{"formula": "PtCoMg4La2", "sg": "No. 38", "xc": "r2SCAN", "cobalt electric field gradient (EFG) asymmetry parameter": 0.46, "principal component of the electric field gradient at the platinum site [×10²¹ V/m²]": 31.8, "platinum electric field gradient (EFG) asymmetry parameter": 0.57}
{"formula": "Mg2FeIr5B2", "sg": "P4/mbm", "xc": "r2SCAN", "boron electric field gradient (EFG) asymmetry parameter": 0.18}
{"formula": "Hg2PbS2I2", "sg": "No. 127", "xc": "r²SCAN+rVV10", "lead electric field gradient (EFG) asymmetry parameter": 0.00, "principal component of the electric field gradient at the mercury site [×10²¹ V/m²]": -56.9, "mercury electric field gradient (EFG) asymmetry parameter": 0.05, "magnitude of C_Q(Hg) [MHz]": 532, "highest-frequency Hg NQR line [MHz]": 266}
{"formula": "FeYC", "sg": "No. 131", "xc": "r2SCAN", "yttrium electric field gradient (EFG) asymmetry parameter": 0.14, "iron electric field gradient (EFG) asymmetry parameter": 0.06, "carbon electric field gradient (EFG) asymmetry parameter": 0.19}